First-principles data

compound  symmetry  functional  average volume per atom [Å^3/atom]
Ta3Ru  Pm-3n  r2SCAN+SOC  17
SrFeCoP2  I-4m2, no. 119  DFT (r2SCAN)  16